Calculations on the (110) surface of CrIr2Zn (space group P4/mmm) (9.6 Å film) with vdW-DF-cx yield a calculated E$_{gap}$ of 0.00 eV. With r²SCAN, we obtain for tetragonal Zr$_2$CrIr$_2$CuAl$_2$ (space group P$\bar{4}$m2) an average DOS within approximately ±0.4 eV of the Fermi level of 0.301 states/eV per atom, a spin polarization near the Fermi level of 50.37 % and a maximum local spin moment of 3.321 μB. Calculations on a thin (110)-oriented layer of TaMn (approximately 13 Å thick) with HSE12 (remark: doubtful) yield a work function φ of 4.85 eV. Calculations on Fe5Co3Pd2 (space group P4/mmm) with GGA-PBEsol yield a lowest Γ-point phonon frequency excluding acoustic modes (imaginary reported as negative) of 70.07 cm-1. Calculations on a (11$\bar{2}$0)-oriented surface of rhombohedral rubidium hexafluororuthenate(V) (space group R$\bar{3}$m) (t$_{film}$ = 7.8 Å) with HSE yield an ionization potential of 9.84 eV. Calculations on Te-site Bi (site 1 of 2) in rhombohedral InSbTe$_2$ (space group R3m) (1 out of 14) with HSE (remark: doubtful: it includes the strain energy of another functional's geometry) yield an energy of substitution of 0.83 eV. With GGA-PBEsol, we obtain for a neutral Y vacancy (site 1 of 2) in Y3VPd12 (space group P4/mmm) (32-atom cell) an average DOS within approximately ±0.4 eV of the Fermi level of 0.764 states/eV per atom. Calculations on Ag3VSe4 (space group P-43m) with rSCAN yield a V/N of 29.3 A^3/atom. Calculations on a neutral Hf vacancy (site 3 of 3) in Hf10Ga6C (space group P-31m) (34-atom cell, from the pure elements) with PET-OMat-S (machine-learned potential) yield a formation energy of 3.66 eV. With r²SCAN+D3(BJ), we obtain for monoclinic Mg$_2$Al$_2$S$_5$ (space group C2/m) an a-axis length of 6.349 Å, a b-axis length of 3.669 Å, a c-axis lattice parameter of 15.15 Å, a density of 2.473 g/cm³, a mean nearest-neighbor separation of 2.319 Å and an average distance d$_{avg}$ from Al to the 4 nearest atoms of 2.278 Å. With r²SCAN, we obtain for a 2D sheet of rhombohedral GST-124 (space group R3m) (2 ML) (remark: doubtful) an electron affinity of 5.14 eV. Calculations on a (001)-oriented surface of monoclinic Cr$_2$Ta$_2$C$_3$ (space group C2/m) (t$_{film}$ = 9.7 Å) with r²SCAN (remark: doubtful) yield a surface formation energy of 1.93 J/m². With GGA-PBEsol, we obtain for a (10$\bar{1}$0)-oriented surface of hexagonal URhIn (space group P$\bar{6}$2m) (t$_{film}$ = 18.5 Å) a surface formation energy of 1.55 J/m². With MACE-MPA-0 (machine-learned potential), we obtain for CdHg2Se2Te (space group Cmc21) a K$_0$ of 37 GPa. With GGA-PBEsol, we obtain for tetragonal FePdNi$_2$N (space group P4/mmm) an average DOS within approximately ±0.4 eV of the Fermi level of 0.985 states/eV per atom, a spin polarization near the Fermi level of -41.63 % and a maximum local spin moment of 2.554 μB. Calculations on tetragonal Pt$_{12}$GaPbAl$_2$ (space group I4/mmm) with r²SCAN yield a density of 17.98 g/cm³, a mean nearest-neighbor separation of 2.741 Å, an a-axis length of 5.590 Å, a c-axis lattice parameter of 15.79 Å, an average distance d$_{avg}$ from Pb to the 12 nearest atoms of 2.857 Å and an average distance d$_{avg}$ from Ga to the 12 nearest atoms of 2.821 Å.